DFT results

According to r2SCAN on HSE06 geometries, a monovacancy in diamond (carbon) (charge -2, spin 1, about C3v symmetry, nucleus: C with 4 C at 1.53 to 1.55 Å, 2.44 Å from the atom with the most spin, mean of 3 alike) (remark: in a test radical the isotropic part was over 25% off the all-electron value) has a ¹³C isotropic hyperfine parameter a_iso of 15.2 MHz and a ¹³C anisotropic hyperfine parameter b (A∥ = a + 2b) of 1.86 MHz.
According to DD-PBE0 on HSE06 geometries, B on C's site in 3C-SiC [F-43m] (3C polytype, charge +1, spin 1, about C3v symmetry, nucleus: C with 4 Si at 1.88 to 1.90 Å, 3.09 Å from the atom with the most spin, mean of 6 alike) (remark: the ground state is unsure) has a ¹³C isotropic hyperfine parameter a_iso of 5.22 MHz, a ¹³C anisotropic hyperfine parameter b (A∥ = a + 2b) of 3.87 MHz and a Voronoi spin population of the atom of 0.079 electrons.